Simulation summary

Ta2LaNaO6 (space group P4/mmm, no. 123) by DFT (r2SCAN) → density of states within about 0.2 eV of the Fermi level 0.269 states/eV per atom
Al2GaYO6 (space group R32, no. 155), +2% (0001) biaxial strain by SevenNet-l3i5 (machine-learned potential) → energy relative to the unstrained cell 9.940 meV/atom, mean in-plane stress, positive in tension 7.313 GPa
Sr2HfTiO6 (space group I4/m) by DFT (LDA) (remark: without LO-TO splitting) → top optical phonon 839 cm-1
alpha-MnTe by DFT (r2SCAN) → largest spin moment on one atom 4.378 μB; vs experiment: ordered moment 5 μB (NiAs type, for Mn)
Ti2ZrVN4 (space group C2/m, no. 12) by SevenNet-l3i5 (machine-learned potential) → lowest optical phonon at the zone centre (negative if imaginary) 148.3 cm⁻¹
SnSi2C3 (space group P3m1, no. 156) by optB88-vdW (remark: doubtful: it includes the strain energy of another functional's geometry) → energy of formation 0.71 eV/atom
VWCrO6 (space group P-421m, no. 113), +2.4% (001) biaxial strain by DFT-PBEsol → lattice constant a 4.707 Å, lattice constant c 8.571 Å, density 6.693 g/cm³, mean distance to the nearest neighbour 1.950 Å, shortest distance from W to its first shell of neighbours 1.929 Å, longest distance from W to its first shell of neighbours 1.981 Å
B1 AlAs by DFT-PBEsol → density of states within about 0.4 eV of the Fermi level 0.374 states/eV per atom, energy relative to the zinc blende structure 201.4 meV/atom
Nowotny–Juza ZnLiP, uniaxial [110] strain of +1.5% by HSE06@PBE → theoretical smallest direct gap 2.523 eV
WSi3C4 (space group P3m1, no. 156) by PET-MAD-S 1.6 (machine-learned potential) → volume 10.9 Å³/atom
Ba2WTeO8 (space group I-4) by SevenNet-0 (machine-learned potential) → volume 17.7 Å³/atom
Sc2Al2C2Sn (space group R3m) by DFT (r2SCAN) → density of states within about 0.2 eV of the Fermi level 0.378 states/eV per atom
half-Heusler BiNiTm by DFT (r2SCAN) → net moment 0.61 μB/atom
AlAg2Pt2As (space group P4mm, no. 99), -1% (100) biaxial strain by PET-OMat-S (machine-learned potential) → volume 17.6 Å³/atom
Cr10Pr4Er5Ge10 (space group Immm, no. 71) by DFT-PBE → volume 19.6 Å³/atom
sinoite (Si2N2O), -3% (010) biaxial strain by PET-OMat-S (machine-learned potential) → energy relative to the unstrained cell 22.10 meV/atom, mean in-plane stress, positive in tension -9.624 GPa
ZnTe, -0.8% (001) biaxial strain by hybrid DFT (HSE06) → theoretical band gap 1.99 eV; vs experiment: unstrained ZnTe (F-43m): band gap 2.26 eV (bulk)
Y3Cr5GeO14 (space group P3) by PBE+U → energy of formation -2.71 eV/atom
MnBr2, sheet, +1.5% biaxial strain in its plane by DFT-PBEsol → ionization energy 5.85 eV
L11 NiCu (space group R-3m), +2% biaxial strain in the (0001) plane, other dimensions held by DFT-PBEsol (remark: doubtful) → density of states within about 0.2 eV of the Fermi level 0.896 states/eV per atom, spin polarisation near the Fermi level -18.48 %, energy relative to the unstrained cell 11.66 meV/atom
Y3InN4 (space group R-3m) by DFT (r2SCAN) → lattice constant a 3.443 Å, lattice constant c 33.05 Å, density 6.425 g/cm³, mean distance to the nearest neighbour 2.411 Å, shortest distance from Y to its first shell of neighbours 2.399 Å, longest distance from Y to its first shell of neighbours 2.445 Å
ZrHfCl8 (space group P2, no. 3), +1.5% equibiaxial strain in (001), other strain components zero by PBE0@PBE → theoretical band gap 6.02 eV
TiHfGe2 (space group Amm2, no. 38), +2% (001) biaxial strain by DFT-PBEsol → density of states within about 0.2 eV of the Fermi level 0.492 states/eV per atom, energy relative to the unstrained cell 9.408 meV/atom, mean in-plane stress, positive in tension 4.235 GPa
Al2InGaO6 (space group P-6m2), on the lattice of Sc2InGaO6 by DFT-PBEsol → mean electron mass 0.20 m_e